{"formula": "protolysis reaction TaF5(g) + (CH3)2NNH2(g) → Ta(CH3N(CH3)NH)F4(g) + HF(g)", "xc": "ωB97M-V//ωB97X-D3(BJ)", "remark": "this method missed its lab check on transition metals' reaction enthalpies", "ΔH of reaction at 298 K [kJ/mol]": 16.3, "reaction Gibbs free energy (T = 100 °C, p = 1 bar) [kJ/mol]": 23.5, "reaction Gibbs free energy (T = 200 °C, p = 1 bar) [kJ/mol]": 25.5, "reaction Gibbs free energy (T = 300 °C, p = 1 bar) [kJ/mol]": 27.3, "reaction Gibbs free energy (T = 400 °C, p = 1 bar) [kJ/mol]": 29.0}
{"formula": "the gas-phase reaction Si(nPr)Cl3 + H2O → Si(nPr)Cl2(OH) + HCl", "xc": "PBE0-D3(BJ)", "enthalpy change of the reaction at 298 K [kJ/mol]": -10.0, "reaction entropy ΔS_r (298 K, 1 bar) [J/(mol K)]": -4}
{"formula": "gas-phase reaction Al(N(CH3)2)2(iPr-amd) → Al(CH3CH(CH3)NC(CH3)NCHCH3)(N(CH3)2)2 + CH3", "case": "iPr-amd: N,N'-diisopropylacetamidinate", "xc": "rev-vdW-DF2//PBE0-D3(BJ)", "remark": "not checked against measurements", "molar reaction enthalpy at 298 K [kJ/mol]": 301.3}
{"formula": "vapor-phase conversion of In(CH3)3 and Al(C2H5)3 into In(C2H5)(CH3)2 and Al(C2H5)2(CH3) by exchange of ligands", "xc": "CCSD(T)//ωB97X-D3(BJ)", "remark": "not checked against measurements", "ΔH of reaction at 298 K [kJ/mol]": -3.9}
{"formula": "gas-phase oxidative addition Rh(Me-amd)(CO) + Si2H6 → Rh(Me-amd)(SiH3)2(CO)", "case": "Me-amd: N,N'-dimethylacetamidinate", "xc": "PW6B95-D3(BJ)//ωB97X-D3(BJ)", "remark": "the same calculation in ωB97M-V missed its lab check on transition metals' reaction enthalpies; the bond is only partly broken in the product", "ΔH of reaction at 298 K [kJ/mol]": -201.2}
{"formula": "gas-phase reaction RhCp(CO)2 → RhCp(CO) + CO", "xc": "RPBE//PBE0-D3(BJ)", "remark": "not checked against measurements; a ground state's spin is unsure", "molar reaction enthalpy at 298 K [kJ/mol]": 214.2}
{"formula": "gas-phase reaction Si(OCH3)3(CH2CH2CH3) + HOSiH2OSiH2OH → Si(OCH3)2(CH2CH2CH3)(OSiH2OSiH2OH) + CH3OH", "case": "second reactant: a molecular model of a pair of neighbouring silanols; surface modeled: silica", "xc": "PW6B95-D3(BJ)//ωB97X-D3(BJ)", "remark": "not checked against measurements", "ΔH of reaction at 298 K [kJ/mol]": -45.0}
{"formula": "the gas-phase reaction InMe2(NEtMe) → InHMe2 + MeN=CHMe", "xc": "ωB97M(2)//PBE0-D3(BJ)", "remark": "not checked against measurements", "enthalpy change of the reaction at 298 K [kJ/mol]": 95.6}
{"formula": "gas-phase reaction ZrCp2(NMe2)2 → ZrCp2H(NMe2) + MeN=CH2", "xc": "r2SCAN-D4//PBE0-D3(BJ)", "remark": "not checked against measurements", "enthalpy change of the reaction at 298 K [kJ/mol]": 156.4}
{"formula": "vapor-phase conversion of ZnCl2 and Al(C2H5)3 into Zn(C2H5)Cl and Al(C2H5)2Cl by exchange of ligands", "xc": "ωB97M-V//ωB97X-D3(BJ)", "remark": "not checked against measurements", "ΔH of reaction at 298 K [kJ/mol]": -49.4, "reaction Gibbs free energy (T = 100 °C, p = 1 bar) [kJ/mol]": -57.1, "reaction Gibbs free energy (T = 200 °C, p = 1 bar) [kJ/mol]": -59.5, "reaction Gibbs free energy (T = 300 °C, p = 1 bar) [kJ/mol]": -61.9, "reaction Gibbs free energy (T = 400 °C, p = 1 bar) [kJ/mol]": -64.4}
{"formula": "gas-phase reaction Al(N(CH3)2)2(EtCp) → Al(cyclo[C(CHCH3)CHCHCHCH])(N(CH3)2) + HN(CH3)2", "xc": "CCSD(T)//PBE0-D3(BJ)", "remark": "not checked against measurements", "molar reaction enthalpy at 298 K [kJ/mol]": 229.9}
{"formula": "the gas-phase reaction RuOF → RuF + O", "xc": "ωB97M(2)//PBE0-D3(BJ)", "remark": "not checked against measurements; a ground state's spin is unsure; spin-orbit coupling is treated only roughly", "molar reaction enthalpy at 298 K [kJ/mol]": 561.2}
{"formula": "gas-phase oxidative addition Ir(C2H4)(acac) + NH3 → IrH(C2H4)(acac)(NH2)", "case": "acac: acetylacetonate", "xc": "r2SCAN-D4//ωB97X-D3(BJ)", "remark": "the same calculation in ωB97M-V missed its lab check on transition metals' reaction enthalpies", "ΔH of reaction at 298 K [kJ/mol]": -137.5}
{"formula": "the gas-phase silylation GeCl4 + SiHCl3 → GeCl3SiCl3 + HCl", "xc": "PW6B95-D3(BJ)//ωB97X-D3(BJ)", "remark": "not checked against measurements", "ΔH of reaction at 298 K [kJ/mol]": 44.0}
{"formula": "gas-phase reaction SiI3CH2CHCH2 → CH2CHCH2I + SiI2", "xc": "RPBE//PBE0-D3(BJ)", "remark": "not checked against measurements", "molar reaction enthalpy at 298 K [kJ/mol]": 200.6}
{"formula": "gas-phase reaction F2 → 2 F", "xc": "PBE0-D3(BJ)", "remark": "not checked against measurements", "molar reaction enthalpy at 298 K [kJ/mol]": 140.5, "reaction entropy ΔS at T = 298 K and p = 1 bar [J/(mol K)]": 115}
{"formula": "vapor-phase conversion of ZrCl4 and AlH3 into ZrHCl3 and AlH2Cl by exchange of ligands", "xc": "r2SCAN-D4//ωB97X-D3(BJ)", "remark": "not checked against measurements", "ΔH of reaction at 298 K [kJ/mol]": 39.7}
{"formula": "gas-phase reaction ZrCl4 → ZrCl3 + Cl", "xc": "RPBE//PBE0-D3(BJ)", "remark": "not checked against measurements", "molar reaction enthalpy at 298 K [kJ/mol]": 454.7}
{"formula": "vapor-phase oxidative addition (OA) step RhH(CO)3 + HI → RhH2I(CO)3", "xc": "ωB97M-V//ωB97X-D3(BJ)", "remark": "this method missed its lab check on transition metals' reaction enthalpies; the path may end in a higher isomer of the product", "ΔH of reaction at 298 K [kJ/mol]": -84.6, "reaction Gibbs free energy (T = 100 °C, p = 1 bar) [kJ/mol]": -27.4, "reaction Gibbs free energy (T = 200 °C, p = 1 bar) [kJ/mol]": -11.4, "reaction Gibbs free energy (T = 300 °C, p = 1 bar) [kJ/mol]": 4.5, "reaction Gibbs free energy (T = 400 °C, p = 1 bar) [kJ/mol]": 20.5}
{"formula": "gas-phase reaction Al(CH2CHCH2)Cl2 → AlHCl2 + CH2CCH2", "xc": "r2SCAN-D4//PBE0-D3(BJ)", "remark": "not checked against measurements", "molar reaction enthalpy at 298 K [kJ/mol]": 171.5}
{"formula": "the gas-phase reaction Al(Me-amd)(C2H5)2 → Al(Me-amd)(C2H5) + C2H5", "case": "Me-amd: N,N'-dimethylacetamidinate", "xc": "ωB97M(2)//PBE0-D3(BJ)", "remark": "not checked against measurements", "molar reaction enthalpy at 298 K [kJ/mol]": 339.0}
{"formula": "gas-phase reaction AlH2(dmap) → AlH(CH3N(CH3)CH2CH(CH2)O) + H2", "case": "dmap: 1-dimethylamino-2-propoxide", "xc": "r2SCAN-D4//PBE0-D3(BJ)", "remark": "not checked against measurements", "molar reaction enthalpy at 298 K [kJ/mol]": 130.7}
{"formula": "gas-phase reaction CH3CHCHCCH → CH3CHCCCH + H", "xc": "r2SCAN-D4//PBE0-D3(BJ)", "remark": "not checked against measurements", "molar reaction enthalpy at 298 K [kJ/mol]": 386.6}
{"formula": "gas-phase reaction Pt(CH2CHCH2)2 → PtH(CH2CHCH2) + CH2CCH2", "xc": "PBE0-D3(BJ)", "remark": "not checked against measurements", "molar reaction enthalpy at 298 K [kJ/mol]": 280.1, "reaction entropy ΔS at T = 298 K and p = 1 bar [J/(mol K)]": 194}
{"formula": "the gas-phase reaction SiH3OCH(CH2N(CH3)2)(CH3) → CH3N(CH2)CH3 + SiH3OCHCH3", "xc": "r2SCAN+rVV10//PBE0-D3(BJ)", "remark": "not checked against measurements", "molar reaction enthalpy at 298 K [kJ/mol]": 300.3}
{"formula": "the gas-phase ligand exchange Al(CH3)2Cl + SiH3N(CH3)2 → Al(N(CH3)2)(CH3)2 + SiH3Cl", "xc": "PW6B95-D3(BJ)//ωB97X-D3(BJ)", "remark": "not checked against measurements", "ΔH of reaction at 298 K [kJ/mol]": 33.2}
{"formula": "gas-phase reaction Al(C2H5)2Cl → AlH(C2H5)Cl + C2H4", "xc": "r2SCAN-D4//PBE0-D3(BJ)", "remark": "the same calculation in ωB97M-V missed its lab check", "molar reaction enthalpy at 298 K [kJ/mol]": 131.3}
{"formula": "gas-phase reaction SiH3F → SiHF + H2", "xc": "optB88-vdW//PBE0-D3(BJ)", "remark": "not checked against measurements", "molar reaction enthalpy at 298 K [kJ/mol]": 185.8}
{"formula": "the gas-phase reaction Al(N(CH3)2)2Br → AlH(N(CH3)2)Br + CH3NCH2", "xc": "CCSD(T)//PBE0-D3(BJ)", "remark": "not checked against measurements", "molar reaction enthalpy at 298 K [kJ/mol]": 164.4}
{"formula": "gas-phase reaction Ta(NtBu)Et3 → Ta(NtBu)HEt2 + C2H4", "xc": "ωB97M-V//PBE0-D3(BJ)", "remark": "not checked against measurements", "enthalpy change of the reaction at 298 K [kJ/mol]": 120.5, "Gibbs free energy change of the reaction at 298 K and 1 bar [kJ/mol]": 80, "Gibbs free energy change of the reaction at 500 K and 1 bar [kJ/mol]": 49, "Gibbs free energy change of the reaction at 700 K and 1 bar [kJ/mol]": 19}
{"formula": "vapor-phase conversion of ZnCl2 and BH3 into ZnHCl and BH2Cl by exchange of ligands", "xc": "ωB97M-V//ωB97X-D3(BJ)", "remark": "not checked against measurements", "ΔH of reaction at 298 K [kJ/mol]": 9.5, "reaction Gibbs free energy (T = 100 °C, p = 1 bar) [kJ/mol]": 3.0, "reaction Gibbs free energy (T = 200 °C, p = 1 bar) [kJ/mol]": 1.1, "reaction Gibbs free energy (T = 300 °C, p = 1 bar) [kJ/mol]": -1.0, "reaction Gibbs free energy (T = 400 °C, p = 1 bar) [kJ/mol]": -3.1}
{"formula": "vapor-phase conversion of ZrF4 and Zn(C2H5)2 into Zr(C2H5)F3 and Zn(C2H5)F by exchange of ligands", "xc": "ωB97M-V//ωB97X-D3(BJ)", "remark": "not checked against measurements", "ΔH of reaction at 298 K [kJ/mol]": 102.6, "reaction Gibbs free energy (T = 100 °C, p = 1 bar) [kJ/mol]": 94.6, "reaction Gibbs free energy (T = 200 °C, p = 1 bar) [kJ/mol]": 92.6, "reaction Gibbs free energy (T = 300 °C, p = 1 bar) [kJ/mol]": 90.7, "reaction Gibbs free energy (T = 400 °C, p = 1 bar) [kJ/mol]": 88.7}